formula	symmetry	system	theory	remark	result
hydrogenated amorphous silicon nitride (SiN:H) with 20% H (modelled as Si44N62H26)	-	one CO2 molecule, at one cell's lowest site, centred 2.61 Å from the nearest atom of the undisturbed glass, closest contact O to H 2.14 Å	PBE0-D3(BJ) on r2SCAN+rVV10 geometries	not checked against measurements; the glass is a bond-switching model; for the intact gas, which may also react with the glass	solution energy (from the free gas, negative if bound) -0.63 eV
wurtzite GaN	-	Sb atom occupying a N lattice site (Sb<sub>N</sub>), charge +1, spin 1/2, about C1 symmetry, nucleus: Ga with 3 N at 1.91 to 1.94 Å and 1 Sb at 2.42 Å, 2.42 Å from the atom with the most spin	r2SCAN on HSE06 geometries	-	quadrupole coupling eQVzz/h of ⁶⁹Ga 22.0 MHz; net spin on the atom (in its Voronoi cell) 0.027 electrons
amorphous Al2O3 with 7.2 OH per nm²	-	O atom (bonded to H and Si, and to Al of the surface) of intact adsorbed SiMe3(OH), coverage 0.90 per nm²	r2SCAN on r2SCAN+rVV10 geometries	one small patch, and a learned potential made the glass; the surface is metastable, as it has a lower form	Bader charge of O (ground state) -1.51 e; Bader charge of O (with the core hole, counting its charge) -0.92 e; adsorbate's gain of Bader electrons with the core hole (which overstates the charge transfer) 0.11
the gas-phase reaction Hf(NEt2)(OMe)3 → Hf(NEt2)(OMe)2 + OMe	-	-	r2SCAN-D4//PBE0-D3(BJ)	not checked against measurements	bond dissociation enthalpy at 298 K 459.8 kJ/mol
amorphous indium-zinc oxide (1:3 In:Zn)	-	O atom (bonded to 3 Zn; to 4 Zn without the defect; 1.49 Å from the defect) at interstitial H (charge -1; as a hydroxyl; nearest metals Zn at 2.3 Å, Zn at 2.3 Å, Zn at 2.4 Å, Zn at 2.5 Å and Zn at 2.7 Å)	r²SCAN	such values missed their lab check; a learned potential made the glass; it may ionize in a larger cell; metals trap two of the electrons, and in HSE06 such forms are almost never as stable as charge +1; includes a lasting rearrangement of the glass	quadrupole coupling C_Q of ¹⁷O 3.23 MHz; field-gradient asymmetry η 0.32
F atom loss on electron ionization of gaseous Mo(SiH<sub>3</sub>)F<sub>5</sub> leaving a rearranged Mo(SiH<sub>3</sub>)F<sub>4</sub>⁺ cation and 2 free electrons	-	-	r2SCAN-D4//ωB97X-D3(BJ)	not checked against measurements	thermochemical threshold energy at 0 K 11.59 eV
wurtzite-structure Al<sub>0.75</sub>Sc<sub>0.25</sub>N with 6.25% cation-site occupancy by silicon and 2.08% charge-compensating metal-site vacancies	-	(0001) film at +2% biaxial strain, one quasi-random Al32Sc12Si3N48 cell	r2SCAN+rVV10	not checked against measurements	longitudinal sound speed along c at open circuit 8.91 km/s
Pt	#225	adsorbed H* on the (111) facet, unreconstructed, with the B step (close-packed, with a triangular microfacet), on the vicinal (332) surface with terraces 12.8 Å wide, one H per 8.3 Å of step, with H in the terrace's middle, in an hcp hollow, bonded to 3 Pt of the terrace	GGA-PBEsol	not checked against measurements	energy relative to its best terrace site 0.04 eV
amorphous Ga-Zn oxide (Ga:Zn = 1:5)	-	Zn atom (bonded to 4 O; 3.69 Å from the defect) at an O vacancy (charge +2; the missing O was bonded to 1 Ga and 3 Zn; nearest metals Zn at 2.1 Å, Zn at 2.2 Å, Zn at 2.3 Å, Ga at 2.4 Å and Zn at 3.5 Å)	HSE06 on r2SCAN geometries	such values missed their lab check; a learned potential made the glass; includes a lasting rearrangement of the glass	quadrupole coupling C_Q of ⁶⁷Zn 20.6 MHz
intermediate in the aqueous cleavage of the Si-Si bond of SiH2(OH)-SiH(SiH3)2 (a cluster model of silicon) by OH⁻	-	3 further explicit waters, etchant at 1 mol/L, direct path with no adduct; at this point: with the bond broken and a new group on the center	ωB97M-V/SMD//B3LYP-D4	-	intrinsic atomic orbital charge on the central Si 1.37 e; intrinsic atomic orbital charge on the leaving Si -0.41 e
a-InGaZnO (In:Ga:Zn = 5:1:6)	-	In atom (bonded to 5 O; 3.25 Å from the defect) at an O vacancy (charge 0; the missing O was bonded to 2 In and 2 Zn; nearest metals Zn at 1.7 Å, In at 1.8 Å, In at 2.0 Å, Zn at 2.4 Å and Zn at 3.1 Å)	r²SCAN	not checked against measurements; a learned potential made the glass; with the core hole its sign may differ	initial-state In 1s binding-energy shift (relative to its element's mean in the defect-free film) 0.54 eV; initial-state In 1s binding-energy shift (relative to the same atom without the defect) 0.03 eV
gas-phase reaction TiF4 + H2S → TiF3(SH) + HF	-	-	r2SCAN-D4//PBE0-D3(BJ)	not checked against measurements	reaction enthalpy at 298 K 85.8 kJ/mol
gaseous PH2Me	-	-	PBE0-D3(BJ)	-	dipole moment 1.22 D; HOMO energy -7.18 eV; calculated HOMO-LUMO gap 6.88 eV; zero-point energy 142.9 kJ/mol; standard entropy at 298 K 258 J/(mol K); harmonic wavenumber of the strongest infrared band 2396 cm-1
reaction IrH(PF3)4(g) → 1/3 Ir2P(s) + 1/3 Ir(s) + 11/3 PF3(g) + HF(g)	-	-	rev-vdW-DF2	this method missed its lab check, putting depositions too far uphill	electronic reaction energy 2.05 eV; reaction free energy with each gas at 1 bar (200 °C) -0.89 eV; reaction free energy with each gas at 1 bar (300 °C) -1.46 eV; reaction free energy with each gas at 1 bar (400 °C) -2.01 eV
gaseous ZnFI	-	name: fluoroiodozinc	ωB97M-V//ωB97X-D3(BJ)	-	change in the cation's energy on relaxing from the neutral's geometry -0.10 eV; change in the anion's energy on relaxing from the neutral's geometry -0.83 eV
the reaction cyclo[CH(O)CH2CH2CHCHCH2CH2CH]* → cyclo[C(O)CH2CH2CHCHCH2CH2CH]* + H* on Cu(111)	-	-	optB88-vdW//rev-vdW-DF2	not checked against measurements	reaction energy (each species adsorbed separately) -0.25 eV